(112̄0)-oriented AuSrAs surface (P6₃/mmc, #194), 6.7 Å thin film | r²SCAN | work function 4.0 eV